crystal	space group	case	theory	remark	result
beta-Ga2O3	-	substitutional Cl impurity at the O site (ClO), +1 charged defects at 1 × 10²⁶ m⁻³, on the 3-coordinated O site linking two Ga-centered octahedra, ignoring scattering by free electrons and holes	HSE06 (partly with r2SCAN force constants) + T-matrix and Boltzmann transport	the same calculation in r2SCAN missed its lab check on dopants that give free carriers	mean phonon-defect scattering rate from the mass change alone (1.5 THz) 0.031 ns⁻¹; mean phonon-defect scattering rate from the mass change alone (2 THz) 0.11 ns⁻¹; mean phonon-defect scattering rate from the mass change alone (3 THz) 0.49 ns⁻¹; mean phonon-defect scattering rate from the mass change alone (4 THz) 3.9 ns⁻¹; mean phonon-defect scattering rate from the mass change alone (6 THz) 17 ns⁻¹
ZnO	-	substitutional vanadium impurity at the Zn site, q = +3, defect density 1×10²⁰ cm⁻³, without phonon-carrier scattering	PBEsol (partly with r2SCAN force constants) + T-matrix and Boltzmann transport	the same calculation in r2SCAN missed its lab check on dopants that give free carriers	mean phonon-defect scattering rate from the mass change alone (1.5 THz) 0.048 ns⁻¹; mean phonon-defect scattering rate from the mass change alone (2 THz) 0.17 ns⁻¹; mean phonon-defect scattering rate from the mass change alone (3 THz) 2.3 ns⁻¹; mean phonon-defect scattering rate from the mass change alone (4 THz) 4.6 ns⁻¹
4H-SiC	-	substitutional Hf impurity at the C site (HfC), 4H polytype, C(h) site, neutral, Hf relaxed off-site into an interstitial-vacancy-like configuration, defect concentration 1×10²⁰ cm⁻³	PBEsol (partly with r2SCAN force constants) + T-matrix and Boltzmann transport	the same calculation in r2SCAN missed its lab check; from a small supercell, whose images affect the defect strongly; rough, as it relaxed to another structure than r2SCAN's; that move may be an artifact of one k-point; rough, as its distortion may be an artifact of one k-point	mean phonon-defect scattering rate from the mass change alone (2 THz) 4.8 ns⁻¹; mean phonon-defect scattering rate from the mass change alone (3 THz) 64 ns⁻¹; mean phonon-defect scattering rate from the mass change alone (4 THz) 730 ns⁻¹; mean phonon-defect scattering rate from the mass change alone (6 THz) 110 ns⁻¹; mean phonon-defect scattering rate from the mass change alone (8 THz) 62 ns⁻¹; mean phonon-defect scattering rate from the mass change alone (12 THz) 88 ns⁻¹
wurtzite BeO	-	substitutional Si impurity at the Be site (SiBe), q = +2, defect density 1×10²⁰ cm⁻³, without phonon-carrier scattering	r2SCAN + T-matrix and Boltzmann transport	this method missed its lab check on dopants that give free carriers	mean phonon-defect scattering rate from the mass change alone (3 THz) 0.25 ns⁻¹; mean phonon-defect scattering rate from the mass change alone (4 THz) 0.93 ns⁻¹; mean phonon-defect scattering rate from the mass change alone (6 THz) 7.9 ns⁻¹; mean phonon-defect scattering rate from the mass change alone (8 THz) 57 ns⁻¹; mean phonon-defect scattering rate from the mass change alone (12 THz) 52 ns⁻¹; mean phonon-defect scattering rate from the mass change alone (16 THz) 76 ns⁻¹
Si	-	I on a lattice site (ISi), q = +1, defect density 1×10²⁰ cm⁻³, without phonon-carrier scattering	r2SCAN + T-matrix and Boltzmann transport	this method missed its lab check on dopants that give free carriers; rough, as its electronic state depends on the k-points	mean phonon-defect scattering rate from the mass change alone (1 THz) 0.39 ns⁻¹; mean phonon-defect scattering rate from the mass change alone (1.5 THz) 2.8 ns⁻¹; mean phonon-defect scattering rate from the mass change alone (2 THz) 16 ns⁻¹; mean phonon-defect scattering rate from the mass change alone (3 THz) 330 ns⁻¹; mean phonon-defect scattering rate from the mass change alone (4 THz) 88 ns⁻¹; mean phonon-defect scattering rate from the mass change alone (6 THz) 63 ns⁻¹
ZnInGaO4	R3m	Sc on In's site, ordered model, neutral, 1e20 defects/cm³	HSE06 (partly with r2SCAN force constants) + T-matrix and Boltzmann transport	the same calculation in r2SCAN missed its lab check; the real, disordered material conducts heat much less well	mean phonon-defect scattering rate from the mass change alone (0.5 THz) 0.0052 ns⁻¹; mean phonon-defect scattering rate from the mass change alone (1 THz) 0.078 ns⁻¹; mean phonon-defect scattering rate from the mass change alone (1.5 THz) 0.41 ns⁻¹; mean phonon-defect scattering rate from the mass change alone (2 THz) 1.0 ns⁻¹; mean phonon-defect scattering rate from the mass change alone (3 THz) 11 ns⁻¹; mean phonon-defect scattering rate from the mass change alone (4 THz) 17 ns⁻¹
alpha-Al2O3	-	substitutional C impurity at the O site (CO), q = -2, defect density 1×10²⁰ cm⁻³, without phonon-carrier scattering	r2SCAN + T-matrix and Boltzmann transport	this method missed its lab check on dopants that give free carriers; the change in the bonds probably reaches beyond the atoms calculated	mean phonon-defect scattering rate from the mass change alone (2 THz) 0.0015 ns⁻¹; mean phonon-defect scattering rate from the mass change alone (3 THz) 0.0073 ns⁻¹; mean phonon-defect scattering rate from the mass change alone (4 THz) 0.023 ns⁻¹; mean phonon-defect scattering rate from the mass change alone (6 THz) 0.11 ns⁻¹; mean phonon-defect scattering rate from the mass change alone (8 THz) 0.27 ns⁻¹; mean phonon-defect scattering rate from the mass change alone (12 THz) 5.4 ns⁻¹
C	No. 227	Ni on a lattice site (NiC), net charge +1, 1 unpaired e⁻, 1E20 defects/cc, free-carrier scattering omitted	HSE06 (partly with r2SCAN force constants) + T-matrix and Boltzmann transport	the same calculation in r2SCAN missed its lab check on dopants that give free carriers; leaves out scattering by the defect's spin or reorientation; rough, as its spin state depends on the k-points; rough, as a distortion around the defect is nearly unstable	mean phonon-defect scattering rate from the mass change alone (4 THz) 0.77 ns⁻¹; mean phonon-defect scattering rate from the mass change alone (6 THz) 5.8 ns⁻¹; mean phonon-defect scattering rate from the mass change alone (8 THz) 37 ns⁻¹; mean phonon-defect scattering rate from the mass change alone (12 THz) 370 ns⁻¹; mean phonon-defect scattering rate from the mass change alone (16 THz) 91 ns⁻¹; mean phonon-defect scattering rate from the mass change alone (24 THz) 74 ns⁻¹
wurtzite GaN	P63mc	F on N's site, neutral, F relaxed off the site, like an interstitial beside a vacancy, 1e20 defects/cm³	PBEsol (partly with r2SCAN force constants) + T-matrix and Boltzmann transport	the same calculation in r2SCAN missed its lab check	mean phonon-defect scattering rate from the mass change alone (1 THz) 0.00024 ns⁻¹; mean phonon-defect scattering rate from the mass change alone (1.5 THz) 0.0012 ns⁻¹; mean phonon-defect scattering rate from the mass change alone (2 THz) 0.0038 ns⁻¹; mean phonon-defect scattering rate from the mass change alone (3 THz) 0.020 ns⁻¹; mean phonon-defect scattering rate from the mass change alone (4 THz) 0.084 ns⁻¹; mean phonon-defect scattering rate from the mass change alone (6 THz) 0.099 ns⁻¹
bixbyite In2O3	No. 206	substitutional La impurity at the In site (LaIn), In site with C2 symmetry, neutral charge state, defect concentration 1 × 10²⁰ cm⁻³	PBEsol (partly with r2SCAN force constants) + T-matrix and Boltzmann transport	the same calculation in r2SCAN missed its lab check	mean phonon-defect scattering rate from the mass change alone (0.5 THz) 0.00076 ns⁻¹; mean phonon-defect scattering rate from the mass change alone (1 THz) 0.013 ns⁻¹; mean phonon-defect scattering rate from the mass change alone (1.5 THz) 0.074 ns⁻¹; mean phonon-defect scattering rate from the mass change alone (2 THz) 0.30 ns⁻¹; mean phonon-defect scattering rate from the mass change alone (3 THz) 2.6 ns⁻¹; mean phonon-defect scattering rate from the mass change alone (4 THz) 4.8 ns⁻¹
GaP	-	substitutional Zn impurity at the Ga site (ZnGa), q = -1, defect density 1×10²⁰ cm⁻³, without phonon-carrier scattering	HSE06 (partly with r2SCAN force constants) + T-matrix and Boltzmann transport	the same calculation in r2SCAN missed its lab check on dopants that give free carriers	mean phonon-defect scattering rate from the mass change alone (0.5 THz) 3.4e-05 ns⁻¹; mean phonon-defect scattering rate from the mass change alone (1 THz) 0.00062 ns⁻¹; mean phonon-defect scattering rate from the mass change alone (1.5 THz) 0.0039 ns⁻¹; mean phonon-defect scattering rate from the mass change alone (2 THz) 0.018 ns⁻¹; mean phonon-defect scattering rate from the mass change alone (3 THz) 0.31 ns⁻¹
MgO	Fm-3m	As on Mg's site, charge +3, no free-carrier scattering, 1e20 defects/cm³	r2SCAN + T-matrix and Boltzmann transport	this method missed its lab check on dopants that give free carriers	mean phonon-defect scattering rate from the mass change alone (2 THz) 0.50 ns⁻¹; mean phonon-defect scattering rate from the mass change alone (3 THz) 4.0 ns⁻¹; mean phonon-defect scattering rate from the mass change alone (4 THz) 28 ns⁻¹; mean phonon-defect scattering rate from the mass change alone (6 THz) 160 ns⁻¹; mean phonon-defect scattering rate from the mass change alone (8 THz) 35 ns⁻¹; mean phonon-defect scattering rate from the mass change alone (12 THz) 19 ns⁻¹
zinc-blende AlP	F-43m	As on Al's site, neutral, 1e20 defects/cm³	PBEsol (partly with r2SCAN force constants) + T-matrix and Boltzmann transport	the same calculation in r2SCAN missed its lab check; from a small supercell, whose images affect the defect strongly	mean phonon-defect scattering rate from the mass change alone (1 THz) 0.15 ns⁻¹; mean phonon-defect scattering rate from the mass change alone (1.5 THz) 1.1 ns⁻¹; mean phonon-defect scattering rate from the mass change alone (2 THz) 5.9 ns⁻¹; mean phonon-defect scattering rate from the mass change alone (3 THz) 96 ns⁻¹; mean phonon-defect scattering rate from the mass change alone (4 THz) 45 ns⁻¹; mean phonon-defect scattering rate from the mass change alone (6 THz) 29 ns⁻¹
AlSb	-	substitutional P impurity at the Al site (PAl), neutral point defects, number density 1·10²⁰ cm⁻³	PBEsol (partly with r2SCAN force constants) + T-matrix and Boltzmann transport	the same calculation in r2SCAN missed its lab check; from a small supercell, whose images affect the defect strongly	mean phonon-defect scattering rate from the mass change alone (0.5 THz) 9.1e-05 ns⁻¹; mean phonon-defect scattering rate from the mass change alone (1 THz) 0.0021 ns⁻¹; mean phonon-defect scattering rate from the mass change alone (1.5 THz) 0.032 ns⁻¹; mean phonon-defect scattering rate from the mass change alone (2 THz) 0.11 ns⁻¹; mean phonon-defect scattering rate from the mass change alone (3 THz) 0.038 ns⁻¹
BN	No. 216	substitutional La impurity at the B site (LaB), neutral point defects, number density 1·10²⁰ cm⁻³	HSE06 (partly with r2SCAN force constants) + T-matrix and Boltzmann transport	the same calculation in r2SCAN missed its lab check; from a small supercell, whose images affect the defect strongly	mean phonon-defect scattering rate from the mass change alone (3 THz) 3.8 ns⁻¹; mean phonon-defect scattering rate from the mass change alone (4 THz) 21 ns⁻¹; mean phonon-defect scattering rate from the mass change alone (6 THz) 990 ns⁻¹; mean phonon-defect scattering rate from the mass change alone (8 THz) 200 ns⁻¹; mean phonon-defect scattering rate from the mass change alone (12 THz) 64 ns⁻¹; mean phonon-defect scattering rate from the mass change alone (16 THz) 57 ns⁻¹
GaAs	-	substitutional Be impurity at the Ga site (BeGa), q = -1, defect density 1×10²⁰ cm⁻³, without phonon-carrier scattering	PBEsol (partly with r2SCAN force constants) + T-matrix and Boltzmann transport	the same calculation in r2SCAN missed its lab check on dopants that give free carriers	mean phonon-defect scattering rate from the mass change alone (0.5 THz) 0.010 ns⁻¹; mean phonon-defect scattering rate from the mass change alone (1 THz) 0.18 ns⁻¹; mean phonon-defect scattering rate from the mass change alone (1.5 THz) 1.2 ns⁻¹; mean phonon-defect scattering rate from the mass change alone (2 THz) 6.7 ns⁻¹; mean phonon-defect scattering rate from the mass change alone (3 THz) 38 ns⁻¹; mean phonon-defect scattering rate from the mass change alone (4 THz) 9.2 ns⁻¹